Calculated properties

formula & space group & functional & m$_{e}$* [m_0] \\
\hline
monoclinic Hf$_{2}$S$_{3}$Se & #6 & r2SCAN+D3(BJ) & 0.57 \\